Sc2Te3 [Immm]; r²SCAN+rVV10; calculated energy gap 0.24 eV
C₁₇H₁₆INO₂ [P2₁, #4]; r²SCAN+rVV10; calculated energy gap 3.02 eV
CuYPO [P4/nmm, #129]; HSE06 hybrid DFT; calculated energy gap 0.00 eV
Ga₃Fe₅Si₂ [Cmcm, #63]; HSE06 hybrid DFT; calculated energy gap 0.00 eV
Na2TlAsCl6 [R3]; HSE06 hybrid DFT; calculated energy gap 3.75 eV
AgPdO₅As [C2/c, #15]; HSE06 hybrid DFT; calculated energy gap 0.72 eV
PtCs₂Br₄Cl₂ [I4/mmm, #139]; HSE06 hybrid DFT; calculated energy gap 2.18 eV
C₁₈H₂₀O [P1̄, #2]; HSE06 hybrid DFT; calculated energy gap 3.89 eV